With MS2, we obtain for GeSi₅ [P2/c] (remark: doubtful) a me* of 0.33 m_0.
With r²SCAN+D3(BJ), we obtain for alpha-CF₄ (under an applied pressure of 6 GPa) a me* of 0.65 m_0.
With SCAN+rVV10, we obtain for KNiSbBr₂Cl₄ [C2] a me* of 4.38 m_0.
With DFT-r2SCAN, we obtain for AgAlO2 [P63/mmc] a me* of 0.52 m_0.
With DFT-PBEsol, we obtain for K₂PbCl₄ [C2/m] a me* of 0.75 m_0.
Calculations on H₆SeSBr₂ [R3m] (+1% biaxial strain parallel to (0001), zero out-of-plane strain) with DFT (LDA) yield a me* of 0.31 m_0.
Calculations on RbInBiH [P3m1] with HSEsol yield a me* of 0.04 m_0.
With r²SCAN+D3(BJ), we obtain for CsZnP [P-6m2] (-2.4% uniaxial strain along [1-100], other dimensions held) (remark: doubtful) a me* of 0.36 m_0.
Calculations on Sc₂YAlN₄ [Cm] with DFT-PBEsol (remark: doubtful: it relaxed to a cell whose proportions differ from the given one's by over 8%) yield a me* of 0.28 m_0.
Calculations on ordered W₀.₅Mo₀.₅AsBr [P3m1] ((0001) biaxial strain, ε = -2%) with TASK yield a me* of 0.50 m_0.
With rMGGAC, we obtain for Ag₂GeS₃ [Cc] a me* of 0.21 m_0.
Calculations on GaAl2P2As [P3m1] with DFT-PBEsol yield a me* of 0.38 m_0.
Calculations on BeHg₃S₂Se₂ [R3m] with HLE16 yield a me* of 0.11 m_0.
Calculations on ordered Sc₀.₅Ga₀.₅N [P3m1] (under an applied pressure of 1.5 GPa) with DFT-PBEsol yield a me* of 0.22 m_0.
Calculations on ordered MgS₀.₂₅Te₀.₇₅ [P3m1] with GAM yield a me* of 0.23 m_0.
Calculations on TeAsBr [P3m1] (in the TeAsI lattice) with TASK yield a me* of 0.28 m_0.
Calculations on YScInN3 [Imm2] (-0.75% uniaxial strain along [001]) with DFT-PBEsol yield a me* of 0.38 m_0.
With TASK, we obtain for Be₂CdZn₂Se₅ [I4̄m2] a me* of 0.23 m_0.
Calculations on Pb₃Cd₂S₃Te₂ [R3m] ([11̄00] axis strained uniaxially by -1.5%) with DFT-PBEsol yield a me* of 0.22 m_0.
Calculations on Ta₂MoO₈ [Cmm2] ((100) biaxial strain, ε = +0.8%) with DFT-r2SCAN (remark: doubtful: the k-points may have missed a band edge, or a crossing of bands) yield a me* of 3.70 m_0.
With r²SCAN+D3(BJ), we obtain for F [I4̄3m] a me* of 1.77 m_0.
Calculations on 2H-WSe₂ (shear strain of +3.38% between the [112̄0] and [11̄00] directions) with GFN1-xTB (tight binding) (remark: doubtful) yield a me* of 0.60 m_0.
With DFT-HSE06, we obtain for Cd₃BeS₂Te₂ [Pm] a me* of 0.18 m_0.
With DFT (LDA), we obtain for SiH4 [I-43m] (-0.8% biaxial strain in the (111) plane) (remark: doubtful) a me* of 0.76 m_0.